PBE0-D3(BJ)//ωB97X-D3(BJ) predicts that the gas-phase dissociative ionization e⁻ + HfCl(OMe)3 → Hf(OMe)3 + Cl⁺ + 2 e⁻ (remark: not checked against measurements) has a 0 K thermochemical limit for the reaction of 18.31 eV. B2GP-PLYP-D3(BJ)//ωB97X-D3(BJ) predicts that the gas-phase dissociative ionization e⁻ + GaH2(NEt2) → GaH2 + NEt2⁺ (rearranged) + 2 e⁻ (remark: not checked against measurements) has a 0 K thermochemical limit for the reaction of 8.55 eV. ωB97M-V//ωB97X-D3(BJ) gives the dipolar dissociation (DD) channel e⁻ + HOCO → O⁻ + [C(OH)]⁺ + e⁻ (gas phase) (parent molecule: hydroxyformyl radical) (remark: not checked against measurements) a 0 K thermochemical limit for the reaction of 12.99 eV. r²SCAN-D4//ωB97X-D3(BJ) predicts that the EI fragmentation pathway PdCl + e⁻ → Pd⁺ + Cl + 2e⁻ (gas phase) (remark: not checked against measurements; includes a large, rough spin-orbit shift) has a 0 K thermochemical limit for the reaction of 11.55 eV. PBE0-D3(BJ)//ωB97X-D3(BJ) gives the gas-phase dissociative electron attachment e⁻ + SnH3F → SnH2F + H⁻ (remark: not checked against measurements) a 0 K thermochemical limit for the reaction of 2.47 eV. r²SCAN-D4//ωB97X-D3(BJ) predicts that the loss of F⁻ from IrF₂(NH₂) on gas-phase electron attachment to leave neutral IrF(NH₂) (remark: not checked against measurements; a ground state's spin is unsure) has a 0 K thermochemical limit for the reaction of 0.62 eV. CCSD(T)//ωB97X-D3(BJ) gives the gas-phase ion-pair formation e⁻ + SnMe(OH)2 → SnMe(OH)⁺ + OH⁻ + e⁻ (remark: not checked against measurements) a 0 K thermochemical limit for the reaction of 8.94 eV. ωB97M-V//ωB97X-D3(BJ) predicts that the gas-phase dissociative electron attachment e⁻ + IrCp(N2) → Ir(N2)⁻ + Cp (remark: not checked against measurements; far from the other functionals; a ground state's spin is unsure) has a 0 K thermochemical limit for the reaction of 2.71 eV. PBE0-D3(BJ)//ωB97X-D3(BJ) gives the gas-phase dissociative electron attachment e⁻ + SiMe(OSiH3) → SiMe⁻ + SiH3O (remark: not checked against measurements) a 0 K thermochemical limit for the reaction of 4.27 eV. CCSD(T)//ωB97X-D3(BJ) gives the gas-phase dissociative ionization e⁻ + YCl2I → YClI⁺ + Cl + 2 e⁻ (remark: not checked against measurements) a 0 K thermochemical limit for the reaction of 11.89 eV. B2GP-PLYP-D3(BJ)//ωB97X-D3(BJ) predicts that the gas-phase ion-pair formation e⁻ + ZnCl2(C2H4) → ZnCl(C2H4)⁺ + Cl⁻ + e⁻ (remark: not checked against measurements) has a 0 K thermochemical limit for the reaction of 7.47 eV. CCSD(T)//ωB97X-D3(BJ) gives the gas-phase DEA reaction ClO₂F + e⁻ → ClO₂⁻ + F (remark: not checked against measurements) a 0 K thermochemical limit for the reaction of -0.03 eV. CCSD(T)//ωB97X-D3(BJ) gives the gas-phase dissociative ionization e⁻ + TaH2F2 → TaH2F + F⁺ + 2 e⁻ (remark: not checked against measurements) a 0 K thermochemical limit for the reaction of 24.00 eV. PBE0-D3(BJ)//ωB97X-D3(BJ) predicts that the loss of F⁻ from SiF₂Br₂ on gas-phase electron attachment to leave neutral SiFBr₂ (remark: not checked against measurements) has a 0 K thermochemical limit for the reaction of 3.12 eV. CCSD(T)//ωB97X-D3(BJ) gives the gas-phase dissociative ionization e⁻ + TaO(OMe)2 → Ta(OMe)2 + O⁺ + 2 e⁻ (remark: not checked against measurements; a ground state's spin is unsure) a 0 K thermochemical limit for the reaction of 21.19 eV. ωB97M-V//ωB97X-D3(BJ) predicts that the gas-phase dissociative electron attachment e⁻ + NbOF → NbF + O⁻ (remark: not checked against measurements; unsure, as CCSD(T) disagrees) has a 0 K thermochemical limit for the reaction of 5.88 eV. B2GP-PLYP-D3(BJ)//ωB97X-D3(BJ) predicts that the gas-phase dissociative electron attachment e⁻ + Te(vinyl)Cl → TeCl⁻ + C2H3 (remark: not checked against measurements) has a 0 K thermochemical limit for the reaction of 0.35 eV. CCSD(T)//ωB97X-D3(BJ) gives the gas-phase dissociative ionization e⁻ + AlMe3(PH3) → AlMe3⁺ + PH3 + 2 e⁻ (remark: not checked against measurements) a 0 K thermochemical limit for the reaction of 9.38 eV. ωB97M-V//ωB97X-D3(BJ) predicts that the appearance of Cl⁺ from gaseous WOCl under electron impact (co-products: WO + 2 e⁻) (remark: not checked against measurements; a ground state's spin is unsure) has a 0 K thermochemical limit for the reaction of 17.41 eV. r²SCAN-D4//ωB97X-D3(BJ) gives the loss of O⁻ from SiOBr on gas-phase electron attachment to leave neutral SiBr (remark: not checked against measurements) a 0 K thermochemical limit for the reaction of 4.33 eV. r²SCAN-D4//ωB97X-D3(BJ) predicts that the gas-phase dissociative ionization e⁻ + GeOBr → GeBr⁺ + O + 2 e⁻ (remark: not checked against measurements) has a 0 K thermochemical limit for the reaction of 11.72 eV. r²SCAN-D4//ωB97X-D3(BJ) gives the dipolar dissociation (DD) channel e⁻ + RuHF₃ → H⁻ + [RuF₃]⁺ + e⁻ (gas phase) (remark: not checked against measurements; a ground state's spin is unsure) a 0 K thermochemical limit for the reaction of 11.95 eV. ωB97M-V//ωB97X-D3(BJ) gives the gas-phase dissociative electron attachment e⁻ + MoCl(NCMe)2 → Mo(NCMe)2 + Cl⁻ (NCMe: acetonitrile) (remark: not checked against measurements) a 0 K thermochemical limit for the reaction of 0.88 eV. r²SCAN-D4//ωB97X-D3(BJ) gives the gas-phase dissociative electron attachment e⁻ + ZrMeCl → ZrMe⁻ + Cl (remark: not checked against measurements; a ground state's spin is unsure) a 0 K thermochemical limit for the reaction of 4.64 eV.